At the PBEsol+U+V (U and V by linear response) level, Ag<sub>2</sub>Mn<sub>3</sub>O<sub>8</sub> (C2) (element: Mn) shows a largest magnetic moment on any atom calculated with PBEsol+U+V of 2.86 μ_B.
According to r2SCAN+rVV10, Ni<sub>2</sub>CoSe<sub>3</sub> (P6<sub>3</sub>/mcm) has a volume of 16 Å³/atom.
At the r2SCAN level, GdAl<sub>4</sub>C<sub>4</sub> (P-3m1) shows a ΔH<sub>f</sub> of -0.2 eV/atom.
At the HSE06 level, PbBeO<sub>3</sub> (R-3c) shows a computed bandgap energy of 2.0 eV.